Computed values

We ran HSE06 on a Fe–Li defect pair (FeGa–LiGa) in hexagonal GaN (charge -2, spin 5/2, about Cs symmetry, nucleus: Ga with 4 N at 1.88 to 1.98 Å, 3.15 Å from the atom with the most spin, mean of 2 alike) (remark: the isotropic part lacks core polarization) and found that its isotropic ⁶⁹Ga hyperfine coupling a is 5.88 MHz and its axial ⁶⁹Ga hyperfine coupling b (A∥ = a + 2b) is 0.84 MHz.

We ran HSE06 on a Fe–Zn defect pair (FeGa–ZnGa) in β-Ga2O3 (C2/m, No. 12) (charge -1, spin 5/2, on the Ga site with 4 O at a mean 1.84 Å and the Ga site with 6 O at a mean 2.00 Å, about C1 symmetry, nucleus: Ga with 6 O at 1.89 to 2.09 Å, 3.02 Å from the atom with the most spin) (remark: the isotropic part lacks core polarization) and found that its isotropic ⁶⁹Ga hyperfine coupling a is 7.53 MHz and its axial ⁶⁹Ga hyperfine coupling b (A∥ = a + 2b) is 0.86 MHz.